Simulation summary

| Formula | Symmetry | Case | Method | Remark | Calculated E_gap [eV] |
|---|---|---|---|---|---|
| orthorhombic SrCo2Ga2 | Fddd | - | r²SCANh | doubtful | 0.39 |
| orthorhombic ZrTiTa2Co2 | Cmme | 2 + 2 superlattice | r²SCAN | - | 0.00 |
| orthorhombic La2Co2NiPt | Pmna | 2 + 2 superlattice | r²SCAN | - | 0.00 |
| cubic Cr2Rh | Fd-3m | - | HSE | - | 0.00 |
| hexagonal Y2Ag2SiGe | P-6m2 | 1 + 1 superlattice | r²SCAN+SOC | - | 0.00 |
| rhombohedral FeCoPd3 | R3m | - | GGA-PBEsol | - | 0.00 |
| YCd3 | Fm-3m | - | HISS | - | 0.00 |
| La4Se3S3 | Pm | 1 + 1 superlattice | HSE | - | 1.46 |
| hexagonal Hf3Zr3GeBi2 | P-6 | 1 + 1 superlattice | TPSS | - | 0.00 |
| tetragonal HfInN2 | P4/mmm | 1 + 1 superlattice | HSE | - | 0.00 |
| hexagonal CaFe2Ni3 | P6/mmm | - | PBEsol+DMFT | - | 0.00 |
| monoclinic Ca2LaScCu2Se6 | Pm | 1 + 1 superlattice | LAK | - | 0.85 |
| Co2AsTe2 | - | two-dimensional structure | r²SCAN+D3(BJ) | - | 0.00 |
| monoclinic Sr2FeCuO4 | C2/m | 2 + 2 superlattice | HISS | not the ground state | 2.39 |
| hexagonal BaCaSi4 | P6/mmm | 1 + 1 superlattice | LDA | - | 0.00 |
| BeHgSiGeAs4 | I-4 | 3 + 3 superlattice | HSE | - | 1.17 |